First-principles data

1. GdLuO3 (Pnma): DFT-HSE06 calculated band gap 6.05 eV
2. RbUN2F (P4/mmm): DFT-r2SCAN total magnetic moment per atom 0.00 μB per atom
3. ZnNiBr4 (Cmcm): DFT-HSE06 calculated minimum vertical gap between the valence and conduction bands 3.07 eV, calculated band gap including spin-orbit coupling 2.94 eV
4. Zr2AlN (P63/mmc), (21-30) surface: DFT-r2SCAN E_vac − EF 3.09 eV
5. La2(CO3)3 (R-3c): DFT-HSE06 cell volume per atom 14.3 Å³ per atom
6. K2TaWO6 (Fm-3m), neutral oxygen vacancy: DFT-r2SCAN total magnetic moment change ΔM upon vacancy formation 1.19 μ_B
7. Cs2Ga2O(BO3)2 (P21/c): DFT-r2SCAN crystal density 4.22 g/cm^3, energy relative to the most stable decomposition products -33 meV/atom, cohesive energy 5.35 eV/atom
8. Cs2In2SiSe6 (I4/mcm): r2SCAN+rVV10 cell volume per atom 33.7 Å³ per atom
9. V2W (Cmme), (1 1 2) surface: DFT-r2SCAN γ_surf 3.10 J/m2
10. Hf4In3C2 (P-6m2): r2SCAN, quasi-harmonic to first order direction-averaged linear expansion coefficient αL(300 K) computed with the r2SCAN functional 7.4 ×10⁻⁶ K⁻¹, linear thermal expansivity α averaged from 300 K to 1000 K using the r2SCAN meta-GGA 8.0 ×10⁻⁶ K⁻¹, r2SCAN-calculated mean Grüneisen constant at room temperature 1.38, thermal pressure coefficient αK_T at room temperature calculated with r²SCAN 2.70 MPa/K, αa (300 K, r2SCAN) 7.5 ×10⁻⁶ K⁻¹, linear thermal expansion coefficient along the b axis at room temperature (r2SCAN) 7.5 ×10⁻⁶ K⁻¹
11. Cs11La13N2Se3S20 (P1): DD-r2SCANH with spin-orbit coupling calculated band gap 2.69 eV
12. Ca7LaW7SbO32 (P-4): DFT-r2SCAN bulk modulus B0 86 GPa
13. Mg2ZnTe3 (Cc), Sb on Te's site: r2SCAN+rVV10, against HSE06's band edges ionisation energy of the defect's deepest level with respect to the closer band edge 1.07 eV, defect acceptor level above the valence band edge 1.07 eV, classical carrier capture barrier ΔEb 1.68 eV, acceptor-related emission peak energy 1.52 eV
14. Bi25VO40 (C2): DFT-r2SCAN cell volume per atom 16.6 Å³ per atom
15. Cu2PtSiSe4 (I-42m): DFT-HSE06 total magnetic moment per atom 0.00 μB per atom
16. B3As2O6F3 (R-3c): DFT-HSE06 total magnetic moment per atom 0.00 μB per atom
17. CoFeV5N7 (P3m1): DFT-r2SCAN cell volume per atom 8.4 Å³ per atom
18. Sr3MgHfN4 (Pnna): r2SCAN+rVV10 crystal density 5.45 g/cm^3, energy relative to the most stable decomposition products 62 meV/atom, cohesive energy 4.90 eV/atom
19. CrCoB (Pnma): DFT-PBEsol total magnetic moment per atom 0.00 μB per atom
20. LiCu3S2 (Pn-3m): DD-r2SCANH with spin-orbit coupling smallest vertical gap relative to the band gap Eg, both from DD-r2SCANH 0.00 eV
21. Ca2PbSnSi2O10 (P21/m): DFT-HSE06 calculated band gap 3.09 eV
22. TiB (Immm): DFT-r2SCAN mean specific surface energy of the Wulff polyhedron 2.67 J/m2, fraction of the Wulff shape covered by the predominant {hkl} family 31 %, flatness of the minimum-surface-energy crystal shape 1.22, elongation of the Wulff shape 1.02, sphericity (Wulff construction) 0.91, energy of formation of a 5 nm nanocrystal -0.561 eV/atom
23. Ni23Ge6Se4 (Amm2): r2SCAN+rVV10 energy relative to the most stable decomposition products 11 meV/atom, DOS at EF 0.35 per eV per atom
24. Th2Co2In (P4/mbm): DFT-r2SCAN shear elastic modulus 32 GPa, tensile modulus 83 GPa